DFT-PBEsol predicts that Li3Co2NbO6 (C2/m) has an average Nb-site bond length (6 nearest neighbors) of 2.009 Å.

PBE+D3(BJ) gives NbMoSe2Te2 (Pm) an average Nb-site bond length (6 nearest neighbors) of 2.723 Å.

DFT-r2SCAN predicts that TaNbC2 (C2/m) has an average Nb-site bond length (6 nearest neighbors) of 2.245 Å.